First-principles data

Compound & Space group & System & Theory & Remark & ¹⁷⁷Hf principal hyperfine coupling constant (smallest in magnitude) [MHz] & ¹⁷⁷Hf HFC principal value A$_{ii}$ (second largest in magnitude) [MHz] & Largest-magnitude principal value of the ¹⁷⁷Hf hyperfine tensor [MHz] \\
\hline
monoclinic HfO$_{2}$ & P2$_{1}$/c & yttrium–tantalum defect pair ($\mathrm{Y_{Hf}}$–$\mathrm{Ta_{Hf}}$), charge -1, spin 1/2, about C1 symmetry, nucleus: Hf with 7 O at 2.06 to 2.25 Å, 3.43 Å from the atom with the most spin & HSE06 & hardly checked against measurements for such a metal; the isotropic part lacks core polarization & 10.4 & 10.7 & 11.4 \\